{"formula": "Y₂Mn₃OsSi₄", "sg": "#115", "xc": "r²SCAN", "bulk modulus [GPa]": 137}
{"formula": "Ca₂Pt₂Al", "sg": "#71", "case": "[001] axis strained uniaxially by -0.75%", "xc": "r²SCAN", "longest distance from Al to its first shell of neighbours [Å]": 2.522, "mean transverse strain [%]": 0.163}
{"formula": "In12C2P3N", "sg": "P1", "case": "+2.4% biaxial strain in the (001) plane", "xc": "r²SCAN", "density of states within about 0.4 eV of the Fermi level [states/eV per atom]": 0.247, "energy relative to the unstrained cell [meV/atom]": 6.253, "mean in-plane stress, positive in tension [GPa]": 2.060}
{"formula": "Cu₂ZnSiSSe₃", "sg": "#1", "xc": "r²SCAN", "hole mass (harmonic mean over directions) [m_e]": 0.475}
{"formula": "Ta3MoN2", "sg": "P3m1", "case": "+3% biaxial strain in the (0001) plane, other dimensions held", "xc": "HSE06", "density of states within about 0.2 eV of the Fermi level [states/eV per atom]": 0.430, "energy relative to the unstrained cell [meV/atom]": 39.96, "mean in-plane stress, positive in tension [GPa]": 15.89}
{"formula": "dialuminum trisulfide", "sg": "#33", "xc": "PBEsol", "volume [Å³/atom]": 18}
{"formula": "MgCd₂Zn₂O₅", "sg": "#119", "xc": "LDA", "formation energy [eV/atom]": -1.7}
{"formula": "geikielite (MgTiO3)", "sg": "R-3", "xc": "PBEsol+DMFT", "largest lasting moment of a d shell in the paramagnet [μB]": 0.000, "largest instantaneous moment of a d shell [μB]": 1.168}